Compound & Space group & Case & Theory & Remark & Result \\
\hline
1T-SnSe2 & P-3m1 & Ti substituting for Sn, 1 in 9 & DFT-LDA & doubtful: it includes the strain energy of another functional's geometry & substitution energy -1.69 eV \\
BaAu2P4 & Fddd & Sn substituting for P, 1 in 16 & vdW-DF2 & doubtful: it includes the strain energy of another functional's geometry & substitution energy 0.90 eV \\
InGa5AlSb7 & Cm & Sn substituting for Sb (site 4 of 7), 1 in 21 & DFT (PBEsol) & - & calculated gap between filled and empty levels 0.000 eV \\
In3GaTe4 & R-3m & (11-20) surface, t_film = 10.7 Å & HSE06 hybrid DFT & - & work function 4.40 eV \\
Zr2Br3Cl3 & P-62m & I_{Cl}, 1 in every 9 substituted & HSE06+D3(BJ) & doubtful: the cells may differ in a second way, such as a distortion that only some of them made, so their differences needn't come from the stated change & calculated widest gap near the Fermi level 1.302 eV; calculated gap between filled and empty levels 1.013 eV \\
Ge2SnSiO8 & Imm2 & - & WC & - & hole mass (harmonic mean over directions) 1.352 m_e; energy of mixing from GeSiO4 and GeSnO4 in the I41md structure 41.39 meV/atom \\
HfZr3Ni4Au2 & Amm2 & - & PET-OMat-S (machine-learned potential) & - & formation energy -0.58 eV per atom \\
HfZrTaS6 & P312 & neutral Ta_{i}, pure-element reservoirs, 27-atom supercell & DFT-LDA & doubtful: it includes the strain energy of another functional's geometry & formation energy -1.10 eV \\
PtAl3 & Pnma & (100) surface, t_film = 10.2 Å & v2-sregTM & - & work function 4.29 eV \\
SrNiSiN & P4/nmm & - & DFT (PBEsol) & - & formation energy -0.88 eV per atom \\
SrRh4P3 & P4/mmm & neutral Sr vacancy, 32-atom cell, from the pure elements & vdW-DF2 & doubtful: it includes the strain energy of another functional's geometry & formation energy 2.47 eV \\
ScZrBi & P4/nmm & - & MACE-MPA-0 (machine-learned potential) & - & volume 24.5 Å³ per atom \\
Ti4AlN3 & P63/mmc & Cr_{Al}, 12.5% Cr-doped & r2SCAN meta-GGA & - & lattice constant a 2.978 Å; lattice constant c 23.49 Å; mean distance from the doped site to its 12 nearest neighbours 2.912 Å; change in volume per atom 0.162 % \\
SnGe2Si4 & Cm & Sb_{Sn} (next to 4 Si), 1 in every 6 substituted & DFT-LDA & - & calculated gap between filled and empty levels 0.000 eV \\
melilite-type Ba2CuGe2O7 & - & - & HISS & - & calculated gap between filled and empty levels 4.815 eV; largest spin moment on one atom 0.811 μB \\
LaTlI & P-3m1 & 2D sheet, 1 ML & HSEsol & - & ionization potential 4.31 eV \\